wurtzite GaN with 16.7% Zn and 16.7% Zr on the cation sublattice, (0001)-oriented film at 0% biaxial strain, single Ga32Zn8Zr8N48 special quasirandom structure, monodomain / DFT-r2SCAN (remark: not checked against measurements) / piezoelectric stress coefficient e33: 1.66 C/m² / piezoelectric stress coefficient e31: -0.49 C/m² / piezoelectric stress coefficient e15: -0.26 C/m² / e31,f: -1.19 C/m²
H-covered Si(100) at 13.5 H atoms/nm², starting from the clean p(2×2) buckled-dimer surface, 1.18 nm² supercell / r²SCAN+rVV10 (remark: a rebuilt layer, which a real surface needn't reach; this method missed its lab check on level shifts) / valence band edge of the slab, referenced to the vacuum level: -5.29 eV / conduction band edge position of the slab vs. vacuum: -3.69 eV
otherwise H-covered Si(001)-2×1 with rebonded SB steps, reaction Br* + H* → HBr(g) (recombinative desorption) at the two atoms of the upper terrace's last dimer (Ge-Br and Ge-H), 4.73 nm² cell / transition-state theory on r²SCAN+rVV10 (remark: this method missed its lab check on barriers; a lower path may exist; the products lie above the transition state; the saddle may be that of another motion) / log10 of the rate coefficient for crossing the barrier, in s⁻¹, at 400 °C: -1.1 / log10 of the rate coefficient for crossing the barrier, in s⁻¹, at 600 °C: 2.5 / log10 of the rate coefficient for crossing the barrier, in s⁻¹, at 800 °C: 4.8 / log10 of the rate coefficient for crossing the barrier, in s⁻¹, at 1000 °C: 6.3
gas-phase ligand exchange Cu(Me-amd) + AlCl3 → CuCl + Al(Me-amd)Cl2, Me-amd: N,N'-dimethylacetamidinate / transition-state theory with Eckart tunneling on r²SCAN-D4//ωB97X-D3(BJ) (remark: not checked against measurements; in ωB97M-V at 300 °C it's limited by collisions, so only an upper bound; overstated, as the saddle lies below the reactants; the pair may be trapped as a complex) / base-10 logarithm of the limiting high-pressure rate constant k_∞ in cm³ molecule⁻¹ s⁻¹ at 100 °C: -9.6 / base-10 logarithm of the limiting high-pressure rate constant k_∞ in cm³ molecule⁻¹ s⁻¹ at 200 °C: -9.5 / base-10 logarithm of the limiting high-pressure rate constant k_∞ in cm³ molecule⁻¹ s⁻¹ at 300 °C: -9.5 / base-10 logarithm of the limiting high-pressure rate constant k_∞ in cm³ molecule⁻¹ s⁻¹ at 400 °C: -9.5
clean monoclinic HfO2(-111) slab, B atom (in B2H6; bonded to 3 H, and to O of the surface) of reacted B2H6 (rearranged), adsorbed at a surface density of 0.76 × 10¹⁴ per cm² / r²SCAN ΔSCF on r²SCAN+rVV10 geometries (remark: its lab check passed, but had no case like this; other products may be lower) / E_B(B 1s) (adsorbate-free surface E_vac = 0, calibrated to one experimental line): 195.71 eV
a-InGaZnO4 (cooling rate 270 K/ps), O atom (neighbours Ga at 1.87 Å (which has 4 O), Zn at 2.01 Å (4 O), Zn at 2.08 Å (4 O), In at 2.30 Å (6 O)), quenched structure 5, no defects / r²SCAN ΔSCF (remark: not checked against measurements; a learned potential made the glass) / core-electron binding energy shift ΔCEBE of O 1s from the O mean in the defect-free film: 0.57 eV
β-Si3N4(0001) with surface group densities of 6.0 nm⁻² (OH) and 6.0 nm⁻² (NH), H2O adsorbed on a full inhibitor layer of (dimethylamino)trimethylsilane (bound by SiMe3(NMe2) + H* → SiC3H9* + C2H7N; 2.0 per nm²), surface cell area 1.50 nm² / transition-state theory on r²SCAN+rVV10 (remark: this method missed its lab check on layers' densities and losses; the slab has a lower form) / Arrhenius activation energy for molecular desorption (250 °C): 0.33 eV / base-10 logarithm of the Arrhenius A factor for non-dissociative desorption in s⁻¹ at 250 °C: 15.8 / log10 of the rate constant for non-dissociative desorption in s⁻¹ at 150 °C: 11.8 / log10 of the rate constant for non-dissociative desorption in s⁻¹ at 250 °C: 12.6 / log10 of the rate constant for non-dissociative desorption in s⁻¹ at 350 °C: 13.1
dissociation of adsorbed CH3C(N)CHO into adsorbed CH3C(N)CO and H on Cu(111) / RPBE//rev-vdW-DF2 / forward barrier E_a,fwd, referenced to the adsorbed reactant: 1.10 eV
hafnium zirconate (HfZrO4) (space group No. 65), W(Hf) center / DFT-HSE06 / 300 K emission peak width (FWHM) for capture of a VBM hole by the +1 charge state: 0.72 eV
thermal ALD of Ru on Ru(0001) from Ru(PhEt)(chd), then O2, then H2, doses: 10 Pa for 2 s then 100 Pa for 10 s then 100 Pa for 10 s, with 5 s purges, PhEt: ethylbenzene, chd: 1,3-cyclohexadiene / a mean-field microkinetic model on optB88-vdW//rev-vdW-DF2 (worse than guessing on published processes) (remark: this model missed its lab check; the model has no sink for the precursor's carbon, so any that stays limits growth; no sign that the precursor is stable) / ALD window upper limit (scan range 50–400 °C): 400 °C
free-standing hexagonal BN monolayer with one N atom replaced by Bi / r²SCAN+rVV10 (remark: depends on the cell's size; a lower bound, as the guest's own compounds aren't counted; not checked against measurements) / B-rich formation energy for charge state q = 0, with bismuth supplied from solid Bi: 4.46 eV / N-rich formation energy for charge state q = 0, with bismuth supplied from solid Bi: 7.14 eV
Rh(111) with its terrace covered by 9.1 F per nm², etch step *RhF3 + *F → RhF4(g) (the Rh is an adatom, and takes F from the terrace), 0.99 nm² supercell / rev-vdW-DF2//r²SCAN+rVV10 (remark: not checked against measurements; its electronic state is in doubt; r2SCAN+rVV10's magnetism here may be an artefact) / activation energy: 0.14 eV / E_TS − E_products(ads): 0.79 eV
initially clean α-MoO3(010) after 1:2 replacement of oxygen by fluorine (3.1 O nm⁻² replaced), 1.29 nm² supercell / r²SCAN+rVV10 (remark: a rebuilt layer, which a real surface needn't reach; the slab may be too thin) / number of cleaved back bonds in the supercell: 1
gaseous SiCl2(NCO)⁺, singlet, cation of: dichloro(isocyanato)silicon / ωB97X-D3(BJ) / distance from central Si to ligand Cl: 1.945 Å / distance between Si and N: 1.605 Å / bond angle ∠(Cl–Si–Cl): 119 deg / min ∠Cl-Si-N: 120 deg / θ_max(Cl–Si–N): 121 deg
Au⁺ production in the gas phase through e⁻ + AuF → Au⁺ + F + 2e⁻ / CCSD(T)//ωB97X-D3(BJ) (remark: not checked against measurements) / thermodynamic threshold (T = 0 K): 12.15 eV
gas-phase reaction InH2(NEt2) → InH2(NHEt) + C2H4 / CCSD(T)//PBE0-D3(BJ) (remark: not checked against measurements) / one-step enthalpic barrier at 298 K: 270.8 kJ mol⁻¹
exchange reaction Nb(CH3O)5(g) + SiH2Cl2(g) → Nb(CH3O)4Cl(g) + SiH2ClOCH3(g) / PW6B95-D3(BJ)//ωB97X-D3(BJ) (remark: not checked against measurements; a lower saddle may exist) / H(TS) − ΣH(isolated starting reactants) at 298 K for step 1 of 2 on the singlet path: -21.5 kJ mol⁻¹
atomic O adsorbed on dried amorphous SiO2, with strained, exposed Si and 1.4 free OH per nm², coverage 0.69 per nm² / r²SCAN+rVV10 (remark: one small patch, and a learned potential made the glass; the surface is metastable, as it has a lower form; a bond of the surface opens) / shortest bond length between an O atom of the adsorbate and an Si atom of the surface: 1.67 Å / shortest adsorbate O–surface O bond length: 1.49 Å
bare Cr2O3(01-12), reaction Cr(hfac)* + Hhfac(g) → Cr(hfac)2* + H* (on O) at a top Cr atom (originally bonded to 5 O), 1.32 nm² cell / RPBE//r²SCAN+rVV10 (remark: not checked against measurements; a state may be metastable; crowded by its periodic images) / ΔE_rxn for the ligand-uptake step: -0.28 eV
the gas-phase dissociative ionization e⁻ + SnH2Et → SnH2 + C2H5⁺ + 2 e⁻ / PBE0-D3(BJ)//ωB97X-D3(BJ) (remark: not checked against measurements) / thermodynamic threshold (T = 0 K): 9.73 eV
Ni2Al3 (space group No. 164), H(i) diffusion, without tunneling correction, along the fastest diffusion direction, weak anisotropy, p(H2) = 1 bar, dilute-solution approximation, compound formation ignored / RPBE + harmonic transition-state theory on rescaled r²SCAN geometries and vibrations (remark: not checked against measurements) / log10 P (permeability in atoms/m/s, T = 100 °C): 4.9 / log10 P (permeability in atoms/m/s, T = 400 °C): 11.4 / log10 P (permeability in atoms/m/s, T = 800 °C): 14.5
aqueous [Ca(HO2)(H2O)6]⁺, distorted dodecahedral, singlet, ligand bound by 1 O and 1 OH, protonated at coordinated O; ligand, in any protonation state: peroxide / ωB97M-V/SMD//B3LYP-D4 with no outer waters / partial charge on Ca from IAO population analysis: 1.75 e / sum of IAO partial charges over the atoms of the HO2 ligand: -0.93 e / ⟨q_IAO⟩ of the H₂O ligands: 0.03 e / IAO partial charge of the most positively charged hydrogen atom: 0.426 e
scandium replacing aluminum paired with oxygen replacing nitrogen at the 180-degree domain wall on (21-30) in wurtzite AlN, stepped IDB* (a kink each 2½ cells), propagating through movement of those kinks, net defect charge +1, defect coordinates (0.333, 0.667, 0) and (0.333, 0.667, 0.5) referred to the cell of the nonpolar parent phase, one defect in each 82 Å² of wall / PBEsol on r²SCAN+rVV10 geometries (remark: not checked against measurements) / domain-wall propagation barrier in the absence of the defect, at equal wall area: 0.940 eV
solid C9H27PSi3 (SMILES C[Si](C)(C)P([Si](C)(C)C)[Si](C)(C)C), molecular crystal, space group P21/c, 4 formula units per primitive cell / PBE0-D4//rev-vdW-DF2 (remark: the same calculation in rev-vdW-DF2 missed its lab check on differences between like compounds; melting and decomposition are ignored) / log10 of the vapor pressure in Pa at 25 °C: 1.8 / log10 of the vapor pressure in Pa at 75 °C: 3.8 / log10 of the vapor pressure in Pa at 125 °C: 5.3 / sublimation temperature T_sub at a vapour pressure of 1 mmHg: 305 K